DFT-r2SCAN gives LiNbIrAl (F-43m) a cell volume per atom of 14 Å³ per atom. r2SCAN+rVV10 predicts that AlH2P3O10·2H2O (P2/c) has an E_f of -2.0 eV atom⁻¹. DFT-r2SCAN predicts that Ba2NiPd3Sb4 (P-4m2) has a mean atoms-in-molecules (AIM) basin volume for Ba of 25.8 Å³, a mean atoms-in-molecules (AIM) basin volume for Ni of 17.0 Å³, a mean atoms-in-molecules (AIM) basin volume for Pd of 22.1 Å³ and a mean atoms-in-molecules (AIM) basin volume for Sb of 26.4 Å³. DFT-r2SCAN predicts that FeRh9Ir2 (P4/mmm) has a ρ × λ (worst axis) of 11.3 ×10⁻¹⁶ Ω m². r2SCAN+U predicts that CrIrO4 (Cmmm) has an interband ε2 averaged over 800–2500 nm of 11. DFT-r2SCAN gives Zr5Sb (Cmmm) an interband contribution to ε2 at 3 eV of 15 and an interband contribution to ε2 at 5 eV of 9.2. DFT-r2SCAN predicts that Ti2CrSi2 (P4/mbm) has a magnitude of e²qQ/h at the Cr site of 9.14 MHz, a position of the highest-frequency peak in the chromium NQR spectrum of 4.57 MHz, a Si-site Vzz of 1.75 ×10²¹ V/m² and an electric field gradient asymmetry η at the silicon nucleus of 0.03. r2SCAN+rVV10 shifted to the HSE06 gap predicts that BaYAgTe2Se (C2/m) has a RI at 589 nm (along a) of 3.04, a RI (λ = 589 nm, ⊥ ab plane) of 3.08 and a real part of the refractive index for E ∥ b at 589 nm of 3.16. DFT-r2SCAN predicts that HfNbB2 (Amm2) has a K0 of 233 GPa. r2SCAN+rVV10 predicts that TiNbSe4 (P2/m) has a N(EF) of 0.42 per eV per atom. r2SCAN shifted to the HSE06 gap gives KNa2PuO5 (Immm) a RI at 589 nm (along a) of 2.03, a real part of the refractive index for E ∥ b at 589 nm of 2.03 and a c-axis refractive index at 589 nm of 2.04. DFT-r2SCAN predicts that LaRu2GaC (Cmcm) (remark: metallic, and in good metals electrons carry most of the heat) has a Pugh's ratio B/G of 2.73, a longitudinal speed of sound of 5.15 km s⁻¹, a transverse speed of sound of 2.55 km s⁻¹, a Debye velocity of 2.87 km s⁻¹, a θ_Debye of 334 K and a minimum phonon thermal conductivity of 0.87 W/(m·K).